Within LAK on r2SCAN geometries, an O atom (bonded to 1 Ga and 3 Zn; 3.16 Å from the defect) at interstitial H (charge -1; as a hydroxyl; nearest metals Zn at 2.5 Å, Ga at 2.7 Å, Ga at 2.8 Å, Zn at 2.8 Å and In at 2.9 Å) in amorphous phase of InGaZnO₄ (3 K/ps quench) (remark: such values missed their lab check; a learned potential made the glass; metals trap two of the electrons, and in HSE06 such forms are almost never as stable as charge +1) is found to have a quadrupole coupling C_Q of ¹⁷O of 2.48 MHz.